DFT results

[r2SCAN] NaGeNbO5 (space group P2_1/c): nearest-neighbour Ge–O distance = 1.75 Å, nearest-neighbour Nb–O distance = 1.81 Å, nearest-neighbour Na–O distance = 2.33 Å
[r2SCAN+rVV10] calcium magnesium telluride (Ca4MgTe5) (space group R-3m): nearest-neighbour Mg–Te distance = 3.03 Å, nearest-neighbour Ca–Te distance = 3.16 Å
[r2SCAN] Ru-Pt-Ag compound RuPtAg (space group P4/nmm): Ru–Ru nearest-neighbor distance = 2.61 Å, Ag–Ag nearest-neighbor distance = 2.74 Å, nearest-neighbour Ru–Pt distance = 2.74 Å
[r2SCAN] CeAgO(AsO4) (space group C2/c): nearest-neighbour As–O distance = 1.69 Å, nearest-neighbour Ce–O distance = 2.14 Å, nearest-neighbour Ag–O distance = 2.21 Å
[r2SCAN] NaBa4Al2B8O18Cl3 (space group P4_2nm): nearest-neighbour B–O distance = 1.35 Å, nearest-neighbour Al–O distance = 1.75 Å, nearest-neighbour Na–O distance = 2.52 Å, nearest-neighbour Na–Cl distance = 2.66 Å, nearest-neighbour Ba–O distance = 2.75 Å, nearest-neighbour Ba–Cl distance = 3.12 Å
[r2SCAN+rVV10] cesium lithium silver bromide (CsLiAg2Br4) (space group I222): nearest-neighbour Li–Br distance = 2.52 Å, nearest-neighbour Ag–Br distance = 2.54 Å, nearest-neighbour Cs–Br distance = 3.53 Å
[r2SCAN] Sr-Pt-Ga-Sn compound Sr2PtGa4Sn2 (space group I4/mmm): nearest-neighbour Pt–Ga distance = 2.60 Å, nearest-neighbour Pt–Sn distance = 2.75 Å, nearest-neighbour Sr–Sn distance = 3.33 Å
[r2SCAN] copper gallium hafnium selenide (CuGaHfSe3) (space group Cmcm): nearest-neighbour Cu–Se distance = 2.39 Å, nearest-neighbour Hf–Se distance = 2.69 Å, nearest-neighbour Ga–Se distance = 3.06 Å
[r2SCAN] Sr-Ca compound Sr5Ca24 (space group I-43m): Ca–Ca nearest-neighbor distance = 3.66 Å, nearest-neighbour Sr–Ca distance = 3.92 Å
[r2SCAN] Ni7Sn (space group Fm-3m): Ni–Ni nearest-neighbor distance = 2.54 Å, nearest-neighbour Ni–Sn distance = 2.54 Å
[r2SCAN+rVV10] thallium chromium selenide (Tl5CrSe4) (space group C2/m): nearest-neighbour Cr–Se distance = 2.59 Å, nearest-neighbour Tl–Se distance = 2.92 Å
[r2SCAN+rVV10] C6H9ClN2O6S (space group P2_1): nearest-neighbour H–N distance = 1.02 Å, nearest-neighbour C–H distance = 1.08 Å, C–C nearest-neighbor distance = 1.38 Å, nearest-neighbour O–Cl distance = 1.44 Å, nearest-neighbour O–S distance = 1.44 Å
[r2SCAN] Ba3Cu3Si2 (space group R-3m): nearest-neighbour Cu–Si distance = 2.36 Å, nearest-neighbour Ba–Si distance = 3.35 Å, Ba–Ba nearest-neighbor distance = 3.50 Å
[r2SCAN] copper iron rhodium sulfide (CuFeRhS4) (space group P4_122): nearest-neighbour Cu–S distance = 2.26 Å, nearest-neighbour Fe–S distance = 2.31 Å, nearest-neighbour Rh–S distance = 2.36 Å
[r2SCAN] hafnium cobalt silicide (Hf4Co7Si6) (space group Im-3m): nearest-neighbour Co–Si distance = 2.33 Å, nearest-neighbour Hf–Co distance = 2.70 Å
[r2SCAN] CrCmOS2 (space group C2/m): nearest-neighbour Cr–O distance = 1.96 Å, Cm–O nearest-neighbor distance = 2.30 Å, nearest-neighbour Cr–S distance = 2.42 Å
[r2SCAN] calcium scandium protactinium sulfide (CaSc2PaS6) (space group R3): nearest-neighbour Sc–S distance = 2.55 Å, nearest-neighbour Pa–S distance = 2.74 Å, nearest-neighbour Ca–S distance = 2.79 Å
[r2SCAN] Ti-Ru-Ir compound TiRuIr2 (space group P4/mmm): nearest-neighbour Ru–Ir distance = 2.72 Å, nearest-neighbour Ti–Ir distance = 2.72 Å
[r2SCAN+U] Sr10Mg4FeMo5O30 (space group P-1): nearest-neighbour Mo–O distance = 1.89 Å, nearest-neighbour Fe–O distance = 2.04 Å, nearest-neighbour Mg–O distance = 2.05 Å, nearest-neighbour Sr–O distance = 2.59 Å
[r2SCAN] Sr-Cu-Zn-Al compound SrCuZn2Al (space group Imm2): nearest-neighbour Cu–Al distance = 2.49 Å, nearest-neighbour Cu–Zn distance = 2.51 Å, nearest-neighbour Sr–Zn distance = 3.26 Å
[r2SCAN] Ba-Ru-Sn compound BaRuSn4 (space group I4/mcm): nearest-neighbour Ru–Sn distance = 2.81 Å, nearest-neighbour Ba–Sn distance = 3.61 Å
[r2SCAN] Cu-Au-Ga compound Cu2Au3Ga (space group Cmmm): nearest-neighbour Cu–Au distance = 2.65 Å, nearest-neighbour Au–Ga distance = 2.66 Å
[r2SCAN] ScAsS (space group Pnma): As–As nearest-neighbor distance = 2.45 Å, nearest-neighbour Sc–S distance = 2.60 Å
[r2SCAN] nickel platinum phosphide (Ni5Pt6P) (space group Immm): nearest-neighbour Pt–P distance = 2.49 Å, nearest-neighbour Ni–Pt distance = 2.51 Å, Ni–Ni nearest-neighbor distance = 2.65 Å
[r2SCAN] sodium lithium titanium fluoride (NaLi2TiF8) (space group P2/m): nearest-neighbour Ti–F distance = 1.87 Å, F–F nearest-neighbor distance = 1.93 Å, nearest-neighbour Li–F distance = 2.00 Å, nearest-neighbour Na–F distance = 2.29 Å
[r2SCAN] zirconium copper germanide (ZrCu3Ge2) (space group C2/m): nearest-neighbour Cu–Ge distance = 2.32 Å, nearest-neighbour Zr–Ge distance = 2.80 Å
[r2SCAN+U] ZnMnP2O7 (space group P-1): nearest-neighbour P–O distance = 1.52 Å, nearest-neighbour Zn–O distance = 2.05 Å, nearest-neighbour Mn–O distance = 2.10 Å
[r2SCAN] Sc3Ni4Si4 (space group Immm): nearest-neighbour Ni–Si distance = 2.35 Å, nearest-neighbour Sc–Si distance = 2.72 Å
[r2SCAN] Y3CBi (space group Cmmm): nearest-neighbour Y–C distance = 2.43 Å, nearest-neighbour Y–Bi distance = 3.41 Å
[r2SCAN+rVV10] RbAcSiTe4 (space group P2_1/m): nearest-neighbour Si–Te distance = 2.49 Å, nearest-neighbour Ac–Te distance = 3.33 Å, nearest-neighbour Rb–Te distance = 3.70 Å
[r2SCAN] Hf-Fe-Ga compound Hf2FeGa3 (space group P6_3/mmc): nearest-neighbour Fe–Ga distance = 2.56 Å, Ga–Ga nearest-neighbor distance = 2.56 Å, nearest-neighbour Hf–Ga distance = 2.96 Å
[r2SCAN] La-Y compound La5Y (space group Cmmm): La–La nearest-neighbor distance = 3.71 Å, nearest-neighbour La–Y distance = 3.73 Å